Calculated properties

- Li<sub>2</sub>TlBi<sub>3</sub>F<sub>16</sub> (P-4): r2SCAN magnetic moment per atom 0.00 μB/atom
- TaOCl3 (P42/mnm): r2SCAN magnetic moment per atom 0.00 μB/atom
- RbNa<sub>2</sub>Nb<sub>3</sub>O<sub>9</sub> (Pmc2<sub>1</sub>): r2SCAN+rVV10 magnetic moment per atom 0.00 μB/atom
- CuAuCl<sub>4</sub> (C2/c): optB86b-vdW magnetic moment per atom 0.00 μB/atom
- LaY (I4<sub>1</sub>/amd): PBEsol magnetic moment per atom 0.00 μB/atom
- Pd<sub>2</sub>Au (Pnma): r2SCAN magnetic moment per atom 0.00 μB/atom
- YThCTe (R3m): r2SCAN magnetic moment per atom 0.00 μB/atom
- Be2GeO4 (R-3): r2SCAN magnetic moment per atom 0.00 μB/atom
- BaCdCl4 (I41/a): r2SCAN+D3 magnetic moment per atom 0.00 μB/atom
- NaLiB12C2 (Pm): r2SCAN magnetic moment per atom 0.00 μB/atom
- Hg<sub>5</sub>Re<sub>2</sub>O<sub>10</sub> (P2<sub>1</sub>/c): r2SCAN+rVV10 magnetic moment per atom 0.00 μB/atom
- Pd<sub>2</sub>HgPb<sub>2</sub>Bi (Fmm2): r2SCAN magnetic moment per atom 0.00 μB/atom